AlO6SbSn (P-31c), tin antisite on the antimony site (Sn(Sb)) | r²SCAN with HSE06 band edges (remark: further charges may be stable) | PL FWHM (300 K, electron capture, initial charge 0) 0.66 eV
GeSSe (P2_1/c), aluminum at the germanium position (Al(Ge)) | r²SCAN+rVV10 with HSE06 band edges (remark: further charges may be stable) | PL FWHM (300 K, electron capture, initial charge 0) 0.40 eV
MgSe2Zn (P3m1), missing zinc atom (v(Zn)) | r²SCAN+rVV10 with HSE06 band edges | PL FWHM (300 K, electron capture, initial charge -1) 0.37 eV
YAG (yttrium aluminium garnet) (Ia-3d), nitrogen at the oxygen position (N(O)) | HSE06 hybrid DFT | PL FWHM (300 K, electron capture, initial charge 0) 0.74 eV
antipolar orthorhombic zirconium(IV) oxide, missing oxygen atom (v(O)), 8c site (0.13, 0.71, 0.37) | r²SCAN with HSE06 band edges (remark: further charges may be stable) | emission FWHM at 300 K for hole capture in charge state +1 0.63 eV
HfZrO4 (hafnium zirconate) (P-1), missing oxygen atom (v(O)), lattice site 2i, frac. coords [0.43, 0.17, 0.34] | DD-RSH-CAM (remark: further charges may be stable) | emission FWHM at 300 K for hole capture in charge state +1 0.67 eV
AlVO4 (aluminium orthovanadate) (C2/m), aluminum interstitial (Al(i)) | r²SCAN with HSE06 band edges | emission FWHM at 300 K for hole capture in charge state +2 0.59 eV
S4Sc2Sr (Pnma), manganese at the scandium position (Mn(Sc)), 4c site (0.08, 0.25, 0.9) | r²SCAN with HSE06 band edges | PL FWHM (300 K, electron capture, initial charge 0) 0.43 eV
Ba2CaO6Te (Fm-3m), missing oxygen atom (v(O)) | r²SCAN with HSE06 band edges (remark: further charges may be stable) | PL FWHM (300 K, electron capture, initial charge +1) 0.73 eV
wurtzite GaN (P63mc), interstitial Cr | HSE06 hybrid DFT (remark: further charges may be stable) | PL FWHM (300 K, electron capture, initial charge +3) 0.58 eV
CdCu2Se4Si (Pmn2_1), phosphorus at the silicon position (P(Si)) | r²SCAN with HSE06 band edges | emission FWHM at 300 K for hole capture in charge state 0 0.26 eV
sulvanite copper niobium sulfide (P-43m), fluorine at the sulfur position (F(S)) | r²SCAN with HSE06 band edges | emission FWHM at 300 K for hole capture in charge state 0 0.31 eV
chalcopyrite AlAs2Ga, missing arsenic atom (v(As)) | r²SCAN with HSE06 band edges (remark: further charges may be stable) | PL FWHM (300 K, electron capture, initial charge +1) 0.36 eV
BaO16Ta6 (Amm2), missing barium atom (v(Ba)) | r²SCAN with HSE06 band edges (remark: By its imaginary polar vibration the perfect crystal would distort at 0 K, and these numbers are for the undistorted form) | PL FWHM (300 K, electron capture, initial charge -1) 0.70 eV
rutile tin(IV) oxide, tungsten at the tin position (W(Sn)) | DD-RSH-CAM (remark: further charges may be stable) | emission FWHM at 300 K for hole capture in charge state +1 0.68 eV
Li4Nb3O12Ta (R3), tungsten at the niobium position (W(Nb)), 3a site at (0, 0, 0.11) | HSE06 hybrid DFT | emission FWHM at 300 K for hole capture in charge state 0 0.72 eV